CdK2SbH (#11), (010)-oriented surface, 9.6-Å-thick slab; BLYP+D3; ionization energy: 2.73 eV
In2TeS4 (I4/m), (100) surface, 14.5 Å film; WC; ionization energy: 5.87 eV